DFT results

According to PET-MAD-S 1.6 (machine-learned potential), the (111) face of Y6Al2N (Fm-3m, cubic) (11.0 Å film) has a surface energy of 1.11 J/m2.
According to DFT (PBEsol), the (110) face of CaYPt2 (Fm-3m, cubic) (7.3 Å film) has a surface energy of 1.06 J/m2.
According to hybrid DFT (HSE06), the (100) face of BaZnBiSb (I4/mmm, tetragonal) (9.1 Å film) (remark: doubtful: it includes the strain energy of another functional's geometry) has a surface energy of 0.43 J/m2.
According to DFT-LDA, the (010) face of Ni2SnSb (Pbcm, orthorhombic) (10.2 Å film) (remark: doubtful: it includes the strain energy of another functional's geometry) has a surface energy of 1.30 J/m2.
At the HISS+SOC level, the (010) face of Au3Sb2 (Pbam, orthorhombic) (16.8 Å film) (remark: doubtful: it includes the strain energy of another functional's geometry) shows a surface energy of 0.48 J/m2.
According to r2SCAN+SOC, the (001) face of Ti4MoN4 (I4/m, tetragonal) (8.4 Å film) (remark: doubtful: it includes the strain energy of another functional's geometry) has a surface energy of 1.75 J/m2.
According to hybrid DFT (HSE06), the (010) face of Y3Pt2Si3 (Cmcm, orthorhombic) (10.3 Å film) (remark: doubtful: it includes the strain energy of another functional's geometry) has a surface energy of 1.13 J/m2.
At the PET-MAD-S 1.6 (machine-learned potential) level, the (10-10) face of Nb2V3Al (P6_3/mmc, hexagonal) (12.7 Å film) shows a surface energy of 2.56 J/m2.
According to MACE-MPA-0 (machine-learned potential), the (100) face of LaZnPO (P4/nmm, tetragonal) (10.0 Å film) has a surface energy of 0.90 J/m2.
At the r2SCAN+D3(BJ)+SOC level, the (110) surface of AgCu2Al (P4mm) (4.3 Å film) (remark: doubtful: it includes the strain energy of another functional's geometry) shows a surface energy of 1.59 J/m2.
At the hybrid DFT (HSE06) level, the (100) face of LiSrBi (Pnma, orthorhombic) (16.2 Å film) (remark: doubtful: the cells may differ in a second way, such as a distortion that only some of them made, so their differences needn't come from the stated change) shows a surface energy of 0.78 J/m2.
According to hybrid DFT (HSE06), the (10-10) face of Sc3RuCo2Sn3 (P-62m, hexagonal) (6.4 Å film) (remark: doubtful: it includes the strain energy of another functional's geometry) has a surface energy of 1.52 J/m2.
At the DFT (PBEsol) level, the (110) face of SrPt2In2 (C2/m, monoclinic) (12.1 Å film) shows a surface energy of 1.03 J/m2.
At the MACE-MPA-0 (machine-learned potential) level, the (010) surface of V2Pt3Pd (Cmmm) (11.4 Å film) shows a surface energy of 2.37 J/m2.
According to DFT (PBEsol), the (100) face of paratellurite (TeO2) (7.3 Å film) has a surface energy of 0.44 J/m2.
According to WC, the (010) face of ordered Mg0.5Hg0.5S (Cm, monoclinic) (7.6 Å film) (remark: doubtful: it includes the strain energy of another functional's geometry) has a surface energy of 0.48 J/m2.